Computed values

The etch step (*O)(*Si)(*SiCl)SiCl + HCl(g) → (*O)(*SiCl)SiCl2 + *SiH (HCl breaking the Si-Si back bond; O inserted in one of its back bonds) on Si(100)-(2×1), with one Cl on each dimer atom (1.18 nm² cell) was studied in transition-state theory on HSE06-D3(BJ)//r²SCAN+rVV10 with a ωB97M-V cluster correction (remark: r2SCAN+rVV10 missed its lab check on barriers; a lower path may exist), where its base-10 logarithm of the reaction rate in s⁻¹ per unoccupied site, starting from the gaseous reactant at 1 Torr and 25 °C equals -30.8, its base-10 logarithm of the reaction rate in s⁻¹ per unoccupied site, starting from the gaseous reactant at 1 Torr and 250 °C equals -16.2, its base-10 logarithm of the reaction rate in s⁻¹ per unoccupied site, starting from the gaseous reactant at 1 Torr and 600 °C equals -8.3 and its log10 of the rate constant in s⁻¹ for passage from the adsorbed state through the TS at 25 °C equals -24.6.
The reaction NH3(g) → NH2* + H* (dissociative adsorption) at two neighbouring atoms of a step's edge (bare C and bare C) on otherwise hydrogen-covered (0001) face of 4H-SiC with bilayer steps (lateral cell area of 2.62 nm²) was studied in transition-state theory on ωB97M-V//r²SCAN+rVV10 (remark: r2SCAN+rVV10 missed its lab check on barriers; a spin crossing wasn't calculated), where its log₁₀ of the rate of crossing the barrier from the gas, per free site, in s⁻¹, at p = 1 Torr and T = 1600 °C equals 4.7, its common logarithm of the rate constant in s⁻¹ for the adsorbed reactant to cross the barrier at 1100 °C equals 12.3, its common logarithm of the rate constant in s⁻¹ for the adsorbed reactant to cross the barrier at 1350 °C equals 12.5 and its common logarithm of the rate constant in s⁻¹ for the adsorbed reactant to cross the barrier at 1600 °C equals 12.6.
Within transition-state theory on ωB97M-V//r²SCAN+rVV10, the reaction O-Hf(C5H5)(NMe2)2* + NH3 → O-Hf(C5H5)(NH2)(NMe2)* + HNMe2 (co-reactant's ligand exchange; following O-H* + HfCp(NMe2)3 → O-Hf(C5H5)(NMe2)2* + HNMe2; the grafted Hf is bonded to one O of the surface) on silanol-terminated SiO₂(101) in the α-cristobalite structure, αOH = 4.9 OH/nm² (single silanols only) (lateral cell area of 1.63 nm²) (remark: r2SCAN+rVV10 missed its lab check on barriers; a higher saddle may lie on the way; a lower path may exist) is found to have a log₁₀ of the rate of crossing the barrier from the gas, per free site, in s⁻¹, at p = 1 Torr and T = 100 °C of -4.1, a log₁₀ of the rate of crossing the barrier from the gas, per free site, in s⁻¹, at p = 1 Torr and T = 200 °C of -2.8, a log₁₀ of the rate of crossing the barrier from the gas, per free site, in s⁻¹, at p = 1 Torr and T = 300 °C of -2.0, a log₁₀ of the rate of crossing the barrier from the gas, per free site, in s⁻¹, at p = 1 Torr and T = 400 °C of -1.3, a common logarithm of the rate constant in s⁻¹ for the adsorbed reactant to cross the barrier at 100 °C of -1.6 and a common logarithm of the rate constant in s⁻¹ for the adsorbed reactant to cross the barrier at 200 °C of 1.3.
Within transition-state theory on rev-vdW-DF2//r²SCAN+rVV10, the reaction GeH4(g) → GeH3* + H* (dissociative adsorption) at neighbouring atoms of two dimers in one row (bare Ge and bare Ge) on clean Si(001)-(2×1) (lateral cell area of 2.36 nm²) (remark: r2SCAN+rVV10 missed its lab check on barriers; a state with two lone dangling bonds may have a lower, spin-polarized form) is found to have a log₁₀ of the rate of crossing the barrier from the gas, per free site, in s⁻¹, at p = 1 Torr and T = 400 °C of 1.0, a log₁₀ of the rate of crossing the barrier from the gas, per free site, in s⁻¹, at p = 1 Torr and T = 600 °C of 1.5, a log₁₀ of the rate of crossing the barrier from the gas, per free site, in s⁻¹, at p = 1 Torr and T = 800 °C of 1.9, a log₁₀ of the rate of crossing the barrier from the gas, per free site, in s⁻¹, at p = 1 Torr and T = 1000 °C of 2.1, a common logarithm of the rate constant in s⁻¹ for the adsorbed reactant to cross the barrier at 400 °C of 7.9 and a common logarithm of the rate constant in s⁻¹ for the adsorbed reactant to cross the barrier at 600 °C of 8.8.
The reaction AsH3(g) → AsH2* + H* (dissociative adsorption) at the two atoms of one dimer (bare Ge and bare Ge) on otherwise H-passivated Ge(001)-2×1 surface (lateral cell area of 2.56 nm²) was studied in transition-state theory on RPBE//r²SCAN+rVV10 (remark: r2SCAN+rVV10 missed its lab check on barriers), where its log₁₀ of the rate of crossing the barrier from the gas, per free site, in s⁻¹, at p = 1 Torr and T = 300 °C equals -1.9, its log₁₀ of the rate of crossing the barrier from the gas, per free site, in s⁻¹, at p = 1 Torr and T = 400 °C equals -1.2, its log₁₀ of the rate of crossing the barrier from the gas, per free site, in s⁻¹, at p = 1 Torr and T = 500 °C equals -0.7 and its common logarithm of the rate constant in s⁻¹ for the adsorbed reactant to cross the barrier at 300 °C equals 7.1.